First-principles data

H transfer from adsorbed HCOOH to adsorbed acac, giving Hacac* + HCOO*, on Ru(0001), Hacac: acetylacetone (enol), acac: acetylacetonate
functional: optB88-vdW//rev-vdW-DF2
remark: the same calculation in rev-vdW-DF2 missed its lab check
Ea relative to separately adsorbed reactants: 0.10 eV

elementary step MoOCl3* + Si* → MoOCl2* + SiCl* on Mo(110)
functional: optB88-vdW//rev-vdW-DF2
remark: the same calculation in rev-vdW-DF2 missed its lab check
Ea relative to separately adsorbed reactants: 1.24 eV